[HSE06 + SOC] junction between InAs1−xPx (x = 0.5625) and InAs grown on InAs0.4375P0.5625(001): conduction-band offset (InAs minus InAs0.4375P0.5625) = -0.264 eV, valence-band offset (InAs0.4375P0.5625 minus InAs) = -0.296 eV, calculated energy gap of InAs0.4375P0.5625 = 0.876 eV, calculated energy gap of InAs = 0.316 eV
[HSE06 + SOC] junction between InxGa1−xSb (x = 0.3125) and In0.375Al0.625As0.5Sb0.5 grown on In0.25Al0.75Sb(001): conduction-band offset (In0.375Al0.625As0.5Sb0.5 minus In0.3125Ga0.6875Sb) = 0.295 eV, valence-band offset (In0.3125Ga0.6875Sb minus In0.375Al0.625As0.5Sb0.5) = 0.386 eV, calculated energy gap of In0.3125Ga0.6875Sb = 0.255 eV, calculated energy gap of In0.375Al0.625As0.5Sb0.5 = 0.937 eV
[HSE06 + SOC] junction between Al0.6875Ga0.3125As0.875Sb0.125 and In0.0625Al0.4375Ga0.5P grown on GaAs(001): conduction-band offset (In0.0625Al0.4375Ga0.5P minus Al0.6875Ga0.3125As0.875Sb0.125) = -0.238 eV, valence-band offset (Al0.6875Ga0.3125As0.875Sb0.125 minus In0.0625Al0.4375Ga0.5P) = 0.458 eV, calculated energy gap of Al0.6875Ga0.3125As0.875Sb0.125 = 1.63 eV, calculated energy gap of In0.0625Al0.4375Ga0.5P = 1.85 eV
[HSE06 + SOC] junction between In0.0625Al0.1875Ga0.75N and GaN grown on ZnO(0001): conduction-band offset (GaN minus In0.0625Al0.1875Ga0.75N) = -0.0550 eV, calculated energy gap of In0.0625Al0.1875Ga0.75N = 3.21 eV, calculated energy gap of GaN = 3.04 eV
[HSE06 + SOC] junction between AlxGa1−xAs (x = 0.625) and InxGa1−xP (x = 0.4375) grown on GaAs(001): conduction-band offset (In0.4375Ga0.5625P minus Al0.625Ga0.375As) = -0.125 eV, valence-band offset (Al0.625Ga0.375As minus In0.4375Ga0.5625P) = 0.125 eV, calculated energy gap of Al0.625Ga0.375As = 1.95 eV, calculated energy gap of In0.4375Ga0.5625P = 1.95 eV
[a dielectric-dependent hybrid + SOC] junction between KxNa1−xTaO3 (x = 0.5) and PbHfxGe1−xO3 (x = 0.75) grown on PbHf0.75Ge0.25O3(001) (remark: this method failed a lab check: barrier for electrons): conduction-band offset (PbHf0.75Ge0.25O3 minus K0.5Na0.5TaO3) = 0.250 eV
[HSE06 + SOC] AlP/In0.1875Ga0.8125P on In0.1875Ga0.8125P(110): conduction-band offset (In0.1875Ga0.8125P minus AlP) = 0.576 eV, valence-band offset (AlP minus In0.1875Ga0.8125P) = -0.575 eV, calculated energy gap of AlP = 2.20 eV, calculated energy gap of In0.1875Ga0.8125P = 2.20 eV
[HSE06 + SOC] GaP0.4375Sb0.5625/Al0.0625Ga0.9375P on GaAs0.875P0.125(001): conduction-band offset (Al0.0625Ga0.9375P minus GaP0.4375Sb0.5625) = -0.223 eV, valence-band offset (GaP0.4375Sb0.5625 minus Al0.0625Ga0.9375P) = 0.900 eV, calculated energy gap of GaP0.4375Sb0.5625 = 1.01 eV, calculated energy gap of Al0.0625Ga0.9375P = 1.69 eV
[HSE06 + SOC] junction between GaAs1−xPx (x = 0.125) and AlxGa1−xAs (x = 0.5625) grown on GaAs(001): conduction-band offset (Al0.5625Ga0.4375As minus GaAs0.875P0.125) = 0.261 eV, valence-band offset (GaAs0.875P0.125 minus Al0.5625Ga0.4375As) = 0.294 eV, calculated energy gap of GaAs0.875P0.125 = 1.40 eV, calculated energy gap of Al0.5625Ga0.4375As = 1.96 eV
[a dielectric-dependent hybrid + SOC] junction between β-Al0.5In0.25Ga1.25O3 and β-(InxGa1−x)2O3 (x = 0.125) grown on β-Al0.5In0.25Ga1.25O3(010): conduction-band offset (β-In0.25Ga1.75O3 minus β-Al0.5In0.25Ga1.25O3) = -0.440 eV, calculated energy gap of β-Al0.5In0.25Ga1.25O3 = 5.13 eV, calculated energy gap of β-In0.25Ga1.75O3 = 4.82 eV
[HSE06 + SOC] junction between Si1−xGex (x = 0.34375) and Ge grown on Si0.65625Ge0.34375(001): conduction-band offset (Ge minus Si0.65625Ge0.34375) = 0.314 eV, valence-band offset (Si0.65625Ge0.34375 minus Ge) = -0.683 eV, calculated energy gap of Si0.65625Ge0.34375 = 1.00 eV, calculated energy gap of Ge = 0.633 eV
[HSE06 + SOC] junction between In0.125Al0.25Ga0.625As and GaAs grown on In0.125Al0.25Ga0.625As(110): conduction-band offset (GaAs minus In0.125Al0.25Ga0.625As) = -0.161 eV, valence-band offset (In0.125Al0.25Ga0.625As minus GaAs) = -0.151 eV, calculated energy gap of In0.125Al0.25Ga0.625As = 1.43 eV, calculated energy gap of GaAs = 1.12 eV